First-principles data

- TiCoK₂O₄ (Pmm2), P = 8 GPa: PBEsol distance from K to its farthest first-shell neighbor 2.969 Å, ΔV/V_0 -6.693 %
- K2PbSnO3 (C2), +2% biaxial strain in the (001) plane: PBEsol distance from K to its farthest first-shell neighbor 3.023 Å, perpendicular strain ε_⊥ along the (001) normal -1.107 %